Computed values

Ag1 Te2 (space group P-3m1)
functional: r2SCAN+rVV10
α_sol (flat surface): 16 %
−ε_1/ε_2 at 633 nm: 2.08
spectral reflectance at 633 nm: 85 %
T_vis (daylight, 10 nm thick film): 29 %
variation of reflectance R with polarisation at 633 nm: 6 points
⟨ε_2^inter⟩ (λ = 800–2500 nm): 47.0

NaAlTe2 (space group I-42d)
functional: r²SCAN
volume: 33.9 Å³ per atom

B2 C3 Th3 (space group P2/m)
functional: r2SCAN+rVV10, from the Fermi surface
mean intraband plasma frequency: 3.53 eV

As2 O3 (space group Cc)
functional: r2SCAN+rVV10
E_form: -1.29 eV atom⁻¹
expt.: As2 O3 (monoclinic (claudetite), P21/c): formation enthalpy = -654.8 kJ/mol, or -1.357 eV/atom (298 K)

Cu6 Ge1 S8 W1 (space group F-43m)
functional: r²SCAN
r2SCAN starting-point direct band gap: 0.83 eV

Ge1 Pt1 Te1 (space group Pca21)
functional: r2SCAN+D4
calculated bandgap energy: 0.20 eV

Cu1 Sc2 (space group I4/mmm)
functional: r2SCAN+rVV10
magnetic moment: 0.00 μ_B/atom

In1 O4 Sb1 (space group I41md)
functional: r2SCAN+rVV10
ρ: 6.83 g/cm³
ΔE vs. competing phases: 40 meV per atom
E_coh per atom: 4.56 eV atom⁻¹
expt.: In1 O4 Sb1 (monoclinic): density = 6.89 g/cm³